Formula & Symmetry & System & Method & Remark & Result \\
\hline
(100)-oriented Ga2 Mo1 Ti2 surface & P4/mbm, #127 & 13.5 Å thin film & hybrid DFT (HSE06) & - & vacuum work function 4.32 eV \\
Br2 O1 Rb4 & I4/mmm, #139 & - & hybrid DFT (HSE06) & - & computed Eg^dir 1.734 eV \\
(110)-oriented Al1 Na1 Se2 surface & I-42d, #122 & 9.4 Å thin film & hybrid DFT (HSE06) & - & mean nearest-neighbour distance 2.464 Å; film thickness (nucleus to nucleus) 8.107 Å; minimum distance between any two atoms 2.244 Å \\
Br3 Nb1 Se1 & P2/c, #13 & neutral Nb self-interstitial, 40-atom supercell & HSE06+SOC & doubtful & computed width of the largest electronic gap close to EF 0.972 eV; computed energy gap between occupied and unoccupied states 0.972 eV \\
F6 In1 Sc1 Sn1 & P3, #143 & - & r²SCAN+rVV10 & doubtful & hole effective mass (harmonic mean over directions) 3.989 m₀; G_VRH 13.19 GPa; E_VRH 32.99 GPa; c11 59.05 GPa; c12 31.71 GPa \\
In2Al5P4As3 & R3m & neutral As vacancy (site 3 of 3), 42-atom cell, from the pure elements & DFT-PBEsol & - & formation energy 1.89 eV \\
Be17 Hf2 & R-3m, #166 & neutral missing Hf atom, 38-atom supercell & r²SCAN+SOC & - & mean density of states in a window of roughly ±0.4 eV centred on EF 0.169 states/eV per atom \\
IrTe6Br3 & R-3c & Co substituting for Ir, 1 in 4 & hybrid DFT (HSE06) & - & computed width of the largest electronic gap close to EF 1.650 eV; computed energy gap between occupied and unoccupied states 1.650 eV \\
Au3Ag4 & - & (001) film, about 12 Å thick, with Cd for the outermost Ag & DFT-PBEsol & - & computed band-gap energy 0.00 eV \\
Al1 Lu2 O6 Sc1 & R3, #146 & neutral O self-interstitial, 40-atom host supercell, chemical potentials taken from the elemental phases & DFT (LDA) & doubtful: it includes the strain energy of another functional's geometry & formation energy -0.04 eV \\
(110)-oriented Cu1 Hf1 Ir1 Sc1 surface & F-43m, #216 & 9.1 Å thin film & vdW-DF-cx & - & mean density of states in a window of roughly ±0.2 eV centred on EF 0.675 states/eV per atom \\
Re2S3Te & P-1 & - & r²SCAN+D3(BJ) & - & lattice parameter a 6.487 Å; unit-cell parameter b 6.633 Å; c lattice constant 6.676 Å \\
Cr1 Zn8 & I4/mmm, #139 & - & MGGAC & - & mean density of states in a window of roughly ±0.4 eV centred on EF 0.263 states/eV per atom; near-EF spin polarization -1.61 %; largest local magnetic moment (spin contribution) 3.605 μB \\
Hf2 Se6 Ta1 & C2/m, #12 & - & r²SCAN+SOC & doubtful: it includes the strain energy of another functional's geometry & enthalpy of formation -1.30 eV per atom \\
ordered Ge0.75Si0.25 & Pmc2_1, #26 & As-on-Ge substitution (site 3 of 3), 1 of 24 replaced & MS2 & doubtful: it includes the strain energy of another functional's geometry & ΔE_sub 0.57 eV \\
Co1 Ga2 Ir1 & P4/mmm, #123 & Cu-on-Co substitution, 1 of 8 replaced & DFT-PBEsol & - & ΔE_sub 0.67 eV \\
Ac2 Mg1 Ni1 O6 & Fm-3m, #225 & - & PBEsol+U & - & computed width of the largest electronic gap close to EF 0.861 eV; computed energy gap between occupied and unoccupied states 0.861 eV \\
Ag2 La1 Pd4 & I4/mmm, #139 & - & DFT (r2SCAN) & - & lattice parameter a 6.851 Å; c lattice constant 5.440 Å \\
(100)-oriented N4 V1 W3 surface & Imm2, #44 & 7.1 Å thin film & r²SCAN+SOC & - & mean density of states in a window of roughly ±0.2 eV centred on EF 0.434 states/eV per atom \\
RuNi3GeSi3 & R3 & - & DFT-PBEsol & - & volume per atom 11.8 Å³ per atom \\
Hf2 Se10 Ti1 Zr2 & P3m1, #156 & neutral missing Se atom (site 10 of 10), 45-atom host supercell, chemical potentials taken from the elemental phases & r²SCAN+D3(BJ) & - & formation energy 4.09 eV \\
Ca1 I6 Sr2 & - & neutral missing Sr atom in a sheet, 45-atom host supercell, chemical potentials taken from the elemental phases & DFT (r2SCAN) & - & formation energy 7.90 eV \\
O12 Sc7 Sn1 & C2, #5 & far configuration & DFT (LDA) & - & computed energy gap between occupied and unoccupied states 1.742 eV \\
ordered MoS0.5Te1.5 & P3m1, #156 & neutral missing Te atom (site 2 of 3), 24-atom host supercell, chemical potentials taken from the elemental phases & hybrid DFT (HSE06) & doubtful: it includes the strain energy of another functional's geometry & formation energy 2.59 eV \\